amorphous phase of In-Ga-Zn-O with 1:3:6 cation stoichiometry, 11 O atoms (those within 4 Å of the defect) at an O vacancy holding one H (charge +1; as H on metal; the missing O was bonded to 2 Ga and 1 Zn; nearest metals Ga at 1.8 Å, Ga at 1.8 Å, Zn at 2.6 Å, Zn at 3.2 Å and Ga at 3.4 Å) | r²SCAN (remark: not checked against measurements; a learned potential made the glass; without the cell's charged background, about 0.2 eV higher per unit of positive charge) | average initial-state O 1s core-level binding energy shift relative to the same atoms in the defect-free structure: 0.17 eV
amorphous indium-zinc oxide (1:5 In:Zn), 20 non-hydroxyl O atoms (those within 4 Å of the defect) at an O vacancy holding two H (charge +2; as one H on metal and a hydroxyl; the missing O was bonded to 4 Zn; nearest metals Zn at 1.9 Å, Zn at 2.0 Å, Zn at 2.2 Å, Zn at 2.4 Å and Zn at 2.7 Å) | r²SCAN (remark: not checked against measurements; a learned potential made the glass; without the cell's charged background, about 0.2 eV higher per unit of positive charge) | average initial-state O 1s core-level binding energy shift relative to the same atoms in the defect-free structure: 0.09 eV
amorphous phase of In-Ga-Zn-O with 5:1:6 cation stoichiometry, 11 O atoms (those within 4 Å of the defect) at an O vacancy (charge +2; the missing O was bonded to 3 In; nearest metals In at 2.1 Å, In at 2.3 Å, In at 2.4 Å, In at 3.0 Å and In at 3.2 Å) | r²SCAN (remark: not checked against measurements; a learned potential made the glass; without the cell's charged background, about 0.2 eV higher per unit of positive charge) | average initial-state O 1s core-level binding energy shift relative to the same atoms in the defect-free structure: 0.35 eV
amorphous In-Ga oxide (In:Ga = 1:1), 12 O atoms (those within 4 Å of the defect) at interstitial H (charge -1; as H on metal; nearest metals Ga at 1.5 Å, Ga at 2.6 Å, Ga at 2.9 Å, In at 2.9 Å and Ga at 3.0 Å) | r²SCAN (remark: not checked against measurements; a learned potential made the glass; usually not the lowest form at this charge; includes a lasting rearrangement of the glass; without the cell's charged background, about 0.2 eV higher per unit of positive charge) | average initial-state O 1s core-level binding energy shift relative to the same atoms in the defect-free structure: -0.20 eV
amorphous phase of In-Ga-Zn-O with 3:1:2 cation stoichiometry, 11 non-hydroxyl O atoms (those within 4 Å of the defect) at interstitial H (charge -1; as a hydroxyl; nearest metals In at 2.5 Å, In at 2.6 Å, Zn at 2.6 Å, Zn at 2.7 Å and Zn at 2.7 Å) | r²SCAN (remark: not checked against measurements; a learned potential made the glass; metals trap two of the electrons, and in HSE06 such forms are almost never as stable as charge +1; includes a lasting rearrangement of the glass; without the cell's charged background, about 0.2 eV higher per unit of positive charge) | average initial-state O 1s core-level binding energy shift relative to the same atoms in the defect-free structure: 0.08 eV
amorphous Ga2O3, 14 non-hydroxyl O atoms (those within 4 Å of the defect) at interstitial H (charge -1; as a hydroxyl; nearest metals Ga at 2.4 Å, Ga at 2.5 Å, Ga at 2.6 Å, Ga at 2.6 Å and Ga at 2.9 Å) | r²SCAN (remark: not checked against measurements; a learned potential made the glass; metals trap two of the electrons; includes a lasting rearrangement of the glass; without the cell's charged background, about 0.2 eV higher per unit of positive charge) | average initial-state O 1s core-level binding energy shift relative to the same atoms in the defect-free structure: -0.13 eV
amorphous phase of In-Ga-Zn-O with 1:2:1 cation stoichiometry, 12 O atoms (those within 4 Å of the defect) at interstitial H (charge -1; as H on metal; nearest metals In at 1.7 Å, Ga at 2.5 Å, Ga at 3.1 Å, Ga at 3.1 Å and In at 3.2 Å) | r²SCAN (remark: not checked against measurements; a learned potential made the glass; usually not the lowest form at this charge; without the cell's charged background, about 0.2 eV higher per unit of positive charge) | average initial-state O 1s core-level binding energy shift relative to the same atoms in the defect-free structure: -0.16 eV
amorphous indium-zinc oxide (1:2 In:Zn), 10 O atoms (those within 4 Å of the defect) at interstitial H (charge -1; as H on metal; nearest metals In at 1.9 Å, Zn at 2.0 Å, In at 2.2 Å, In at 3.2 Å and In at 3.2 Å) | r²SCAN (remark: not checked against measurements; a learned potential made the glass; usually not the lowest form at this charge; without the cell's charged background, about 0.2 eV higher per unit of positive charge) | average initial-state O 1s core-level binding energy shift relative to the same atoms in the defect-free structure: -0.13 eV
amorphous In-Ga-Zn oxide (In:Ga:Zn = 10:1:1), 13 O atoms (those within 4 Å of the defect) at an O vacancy holding one H (charge +1; as H on metal; the missing O was bonded to 2 Ga and 1 Zn; nearest metals Ga at 1.8 Å, Zn at 1.9 Å, Ga at 2.8 Å, Ga at 3.2 Å and In at 3.5 Å) | r²SCAN (remark: not checked against measurements; a learned potential made the glass; without the cell's charged background, about 0.2 eV higher per unit of positive charge) | average initial-state O 1s core-level binding energy shift relative to the same atoms in the defect-free structure: -0.03 eV
amorphous phase of In-Ga-Zn-O with 4:1:1 cation stoichiometry, 19 O atoms (those within 4 Å of the defect) at an O vacancy with one H 3.7 Å away (charge -1; as H on metal; the missing O was bonded to 4 In; the metals nearest to the vacant site are Ga at 1.7 Å, In at 1.7 Å, In at 1.8 Å, In at 3.2 Å and Zn at 3.6 Å) | r²SCAN (remark: not checked against measurements; a learned potential made the glass; it may ionize in a larger cell; metals trap two of the electrons, and in HSE06 such forms are almost never as stable as charge +1; without the cell's charged background, about 0.2 eV higher per unit of positive charge) | average initial-state O 1s core-level binding energy shift relative to the same atoms in the defect-free structure: -0.04 eV
amorphous gallium-zinc oxide (2:1 Ga:Zn), 11 O atoms (those within 4 Å of the defect) at interstitial H (charge -1; as H on metal; nearest metals Ga at 1.6 Å, Ga at 2.5 Å, Ga at 2.9 Å, Ga at 3.0 Å and Ga at 3.2 Å) | r²SCAN (remark: not checked against measurements; a learned potential made the glass; usually not the lowest form at this charge; without the cell's charged background, about 0.2 eV higher per unit of positive charge) | average initial-state O 1s core-level binding energy shift relative to the same atoms in the defect-free structure: -0.24 eV
amorphous phase of In-Ga-Zn-O with 1:4:1 cation stoichiometry, 12 O atoms (those within 4 Å of the defect) at interstitial H (charge -1; as H on metal; nearest metals Ga at 1.7 Å, Zn at 1.9 Å, Zn at 2.6 Å, Ga at 3.1 Å and Ga at 3.3 Å) | r²SCAN (remark: not checked against measurements; a learned potential made the glass; usually not the lowest form at this charge; without the cell's charged background, about 0.2 eV higher per unit of positive charge) | average initial-state O 1s core-level binding energy shift relative to the same atoms in the defect-free structure: -0.08 eV
amorphous ZrO2 sandwiched between two Pt(111) electrodes, model's 5 O atoms bonded to three Zr and one Pt in the amorphous ZrO2 in a stack | PBEsol on r2SCAN geometries (remark: atoms' shifts narrowly missed their lab check; one small model of the interface; the shift's zero is unsure by a few tenths of an eV) | mean O 1s binding energy shift in the initial-state approximation, relative to the average binding energy in amorphous ZrO2 at 3–5.5 Å from the metal: 0.93 eV | minimum initial-state O 1s binding energy minus the mean value in the amorphous ZrO2 layer 3–5.5 Å from the metal: 0.79 eV | maximum O 1s initial-state CLS with respect to the average line position 3–5.5 Å from the metal in a-ZrO2: 1.07 eV
amorphous gallium-zinc oxide (1:2 Ga:Zn), 15 O atoms (those within 4 Å of the defect) at an O vacancy with one H 2.4 Å away (charge -1; as H on metal; the missing O was bonded to 1 Ga and 3 Zn; the metals nearest to the vacant site are Zn at 1.6 Å, Ga at 1.8 Å, Zn at 2.0 Å, Zn at 2.5 Å and Zn at 3.5 Å) | r²SCAN (remark: not checked against measurements; a learned potential made the glass; metals trap two of the electrons, and in HSE06 such forms are almost never as stable as charge +1; without the cell's charged background, about 0.2 eV higher per unit of positive charge) | average initial-state O 1s core-level binding energy shift relative to the same atoms in the defect-free structure: -0.13 eV
amorphous indium-gallium oxide (2:1 In:Ga), 13 O atoms (those within 4 Å of the defect) at an O vacancy (charge +2; the missing O was bonded to 2 In and 2 Ga; nearest metals In at 1.8 Å, Ga at 2.1 Å, In at 2.2 Å, Ga at 2.6 Å and Ga at 3.4 Å) | r²SCAN (remark: not checked against measurements; a learned potential made the glass; includes a lasting rearrangement of the glass; without the cell's charged background, about 0.2 eV higher per unit of positive charge) | average initial-state O 1s core-level binding energy shift relative to the same atoms in the defect-free structure: -0.03 eV
amorphous indium-gallium oxide (1:2 In:Ga), 13 O atoms (those within 4 Å of the defect) at an O vacancy holding one H (charge +1; as H on metal; the missing O was bonded to 1 In and 2 Ga; nearest metals Ga at 1.9 Å, In at 2.3 Å, Ga at 2.5 Å, Ga at 2.8 Å and Ga at 3.5 Å) | r²SCAN (remark: not checked against measurements; a learned potential made the glass; without the cell's charged background, about 0.2 eV higher per unit of positive charge) | average initial-state O 1s core-level binding energy shift relative to the same atoms in the defect-free structure: 0.18 eV